Crystal; Case; Theory; Remark; Result
non-crystalline SiO2 with 4.1 surface OH groups per square nanometer; "reaction [C11H19O2]* + RuO4 → [C11H19O2]O2RuO2* at a full inhibitor layer of 2,2,6,6-tetramethyl-3,5-heptanedione (enol) (bound by Hthd + OH* → C11H19O2* + H2O; 1.4 per nm²), 1.45 nm² cell, gas at 10 Pa"; transition-state theory on HSE06-D3(BJ)//r2SCAN+rVV10; "not checked against measurements; one patch of a glass that a learned potential made; the reference layer relaxed to a lower form; the slab has a lower form; with estimated vibrations"; "Arrhenius activation energy of the reaction from the adsorbed state (250 °C) 0.58 eV; log10 of the rate constant of the reaction from the adsorbed state in s⁻¹ (250 °C) 6.1; log10 of the reverse rate constant in s⁻¹ (250 °C) -7.0; log10 of the forward rate per site in s⁻¹, ignoring the reverse reaction (250 °C) -1.6"
amorphous Si3N4 with 4.3 NH2 and 4.3 NH per nm²; reaction NH2* + imidazole → N2C3H3* + NH3, 1.16 nm² cell, gas at 10 Pa; transition-state theory on r2SCAN+rVV10; "this method missed its lab check on sticking probabilities; its edge-sharing tetrahedra may be unusually reactive; one patch of a glass that a learned potential made; other bonds change too; the slab has a lower form; with estimated vibrations"; "Arrhenius activation energy of the reaction from the adsorbed state (250 °C) 1.70 eV; log10 of the prefactor of the reaction from the adsorbed state in s⁻¹ (250 °C) 12.3; log10 of the rate constant of the reaction from the adsorbed state in s⁻¹ (250 °C) -4.0; log10 of the reverse rate constant in s⁻¹ (250 °C) 0.1; log10 of the reaction probability per collision (250 °C) -13.0"
clean TiN(100); "reaction MoCl5 → MoCl4* + Cl* at a full inhibitor layer of pivalic acid (bound by tBuCOOH → C5H9O2* + ½ H2; 3.9 per nm²), 1.78 nm² cell, gas at 10 Pa"; transition-state theory on optB88-vdW//r2SCAN+rVV10; "not checked against measurements; an unconfirmed saddle; each molecule is taken to wait as the bound ion; the adsorbed precursor is ionized, so this holds only at about one per cell; the reference layer relaxed to a lower form; with estimated vibrations"; "Arrhenius activation energy of the reaction from the adsorbed state (400 °C) 1.72 eV; log10 of the rate constant of the reaction from the adsorbed state in s⁻¹ (400 °C) -2.1; log10 of the forward rate per site in s⁻¹, ignoring the reverse reaction (400 °C) -5.0"
pristine W(110); "reaction Ru(tmm)(CO)3 → Ru(tmm)(CO)2* + CO* (Ru(tmm)(CO)3 = tricarbonyl(trimethylenemethane)ruthenium) at a full inhibitor layer of 3-hexyne (bound by hexyne → C6H9* + ½ H2; 3.4 per nm²), 1.48 nm² cell, gas at 10 Pa"; transition-state theory on r2SCAN+rVV10; "not checked against measurements; a higher saddle may lie on the way; with estimated vibrations"; "Arrhenius activation energy of the reaction from the adsorbed state (250 °C) 2.60 eV; log10 of the prefactor of the reaction from the adsorbed state in s⁻¹ (250 °C) 10.4; log10 of the rate constant of the reaction from the adsorbed state in s⁻¹ (250 °C) -14.6; log10 of the reverse rate constant in s⁻¹ (250 °C) -10.2; log10 of the reaction probability per collision (250 °C) -28.4"
non-crystalline Al2O3 with 7.2 surface OH groups per square nanometer; "reaction O-H* + MoCl5 → O-MoCl4* + HCl at a full inhibitor layer of acetylacetone (enol) (bound by Hacac + OH* → C5H7O2* + H2O; 3.6 per nm²), 1.11 nm² cell, gas at 10 Pa"; transition-state theory on rev-vdW-DF2//r2SCAN+rVV10; "not checked against measurements; a surface atom is drawn up, over an unknown barrier; an unconfirmed saddle; one patch of a glass that a learned potential made; the adsorbed precursor is ionized, so this holds only at about one per cell; the slab has a lower form; with estimated vibrations"; "Arrhenius activation energy of the reaction from the adsorbed state (400 °C) 1.89 eV; log10 of the rate constant of the reaction from the adsorbed state in s⁻¹ (400 °C) -3.8"
non-crystalline HfO2 with 6.7 surface OH groups per square nanometer; "reaction [C4H4N]* + HfCp(NMe2)3 → NMe2* + [C4H4N]Hf(C5H5)(NMe2)2 (HfCp(NMe2)3 = (cyclopentadienyl)tris(dimethylamido)hafnium) at a full inhibitor layer of pyrrole (bound by pyrrole + OH* → C4H4N* + H2O; 3.3 per nm²), less one molecule per cell,, 1.19 nm² cell, gas at 10 Pa"; transition-state theory on optB88-vdW//r2SCAN+rVV10; "not checked against measurements; from a constrained structure, not a true saddle; one patch of a glass that a learned potential made; with estimated vibrations"; "Arrhenius activation energy of the reaction from the adsorbed state (250 °C) 1.31 eV; log10 of the rate constant of the reaction from the adsorbed state in s⁻¹ (250 °C) -2.3; log10 of the reverse rate constant in s⁻¹ (250 °C) 1.5; log10 of the reaction probability per collision (250 °C) -6.6"
pristine Ru(0001); "reaction RuCpEt(CO)2 → C9H9O2Ru* + H* (by C-H scission; RuCpEt(CO)2 = dicarbonyl(cyclopentadienyl)(ethyl)ruthenium) at a full inhibitor layer of acetic acid (bound by AcOH → C2H3O2* + ½ H2; 7.6 per nm²), less one molecule per cell,, 1.57 nm² cell, gas at 10 Pa"; transition-state theory on rev-vdW-DF2//r2SCAN+rVV10; "not checked against measurements; with estimated vibrations"; "Arrhenius activation energy of the reaction from the adsorbed state (250 °C) 1.14 eV; log10 of the rate constant of the reaction from the adsorbed state in s⁻¹ (250 °C) 0.0; log10 of the reaction probability per collision (250 °C) -14.9"
bare Cu(111); "reaction Ru(EtCp)2 → C14H17Ru* + H* (by C-H scission; Ru(EtCp)2 = bis(ethylcyclopentadienyl)ruthenium) at a full inhibitor layer of acetylacetone (enol) (bound by Hacac → C5H7O2* + ½ H2; 2.7 per nm²), 1.48 nm² cell, gas at 10 Pa"; transition-state theory on rev-vdW-DF2//r2SCAN+rVV10; "not checked against measurements; an unconfirmed saddle; the inhibitors move aside, over an unknown barrier; with estimated vibrations"; "Arrhenius activation energy of the reaction from the adsorbed state (250 °C) 1.76 eV; log10 of the rate constant of the reaction from the adsorbed state in s⁻¹ (250 °C) -3.1; log10 of the reverse rate constant in s⁻¹ (250 °C) 8.3; log10 of the reaction probability per collision (250 °C) -16.5"